Crystal & Space group & Theory & Remark & Hole effective mass (harmonic mean over directions) [m0] \\
\hline
Li4GeO4 & Cmcm & vdW-DF-cx & doubtful & 1.971 \\